First-principles data

crystal & system & functional & remark & result \\
\hline
the reaction CH2CH* → CH2* + CH* on Rh(100) & - & harmonic transition-state theory on RPBE//rev-vdW-DF2 & - & log10 of the forward rate coefficient in s⁻¹ at 200 °C 1.9; log10 of the forward rate coefficient in s⁻¹ at 300 °C 3.9; log10 of the forward rate coefficient in s⁻¹ at 400 °C 5.3; log10(k$_{rev}$/s⁻¹) at 300 °C, per site at unit coverages 0.0 \\
the reaction Mo(CH2CHCH2)Cp(CO)2* → Mo(cyclo[CCHCHCHCH])(CH2CHCH2)(CO)2* + H* on Mo(321) precovered with 1.8 (Cp) per nm² & 1.67 nm² cell & harmonic transition-state theory on r2SCAN+rVV10//rev-vdW-DF2 & the same calculation in rev-vdW-DF2 missed its lab check on clean surfaces' barriers; an adsorbate's ring lies on the surface, and has nearly left its metal; it may split as it lands; may be too fast, as any rise to the separated fragments isn't counted & log10 of the forward rate coefficient in s⁻¹ at 200 °C 4.3; log10 of the forward rate coefficient in s⁻¹ at 300 °C 5.9; log10 of the forward rate coefficient in s⁻¹ at 400 °C 7.0 \\
the reaction Al(dmap)(CH3)* → Al(CH3)* + dmap* on Al-terminated Ni2Al3(10-11) & dmap: 1-dimethylamino-2-propoxide & harmonic transition-state theory on optB88-vdW//rev-vdW-DF2 & the same calculation in rev-vdW-DF2 missed its lab check on barriers; DFT didn't follow the whole path & log10 of the forward rate coefficient in s⁻¹ at 200 °C 2.2; log10 of the forward rate coefficient in s⁻¹ at 300 °C 4.0; log10 of the forward rate coefficient in s⁻¹ at 400 °C 5.3; log10(k$_{rev}$/s⁻¹) at 300 °C, per site at unit coverages 1.9 \\
the reaction H2O* → OH* + H* on Ru(0001) precovered with 1.3 dmpd per nm² & 1.59 nm² cell, dmpd: 2,4-dimethylpentadienyl & harmonic transition-state theory on r2SCAN+rVV10//rev-vdW-DF2 & the same calculation in rev-vdW-DF2 missed its lab check on clean surfaces' barriers & log10 of the forward rate coefficient in s⁻¹ at 200 °C 7.0; log10 of the forward rate coefficient in s⁻¹ at 300 °C 7.9; log10 of the forward rate coefficient in s⁻¹ at 400 °C 8.6; log10(k$_{rev}$/s⁻¹) at 300 °C, per site at unit coverages 3.5 \\